crystal  system  functional  remark  binding energy (positive if bound) relative to interstitial F 4.9 Å into the GaN (Fermi level at the VBM of GaN) [eV]
an N dangling bond (backed by three Ga) with added F near the interface of Si3N4 on the polar faces of GaN  1.0 Å into the GaN from interface 2, the N face, (000-1), of GaN against Si3N4  r²SCAN  one site in one model; the site was built around H, so may be tight; a lower structure may be missing; a nearby site is lower; a lower state of another sort isn't counted; not checked against measurements  1.61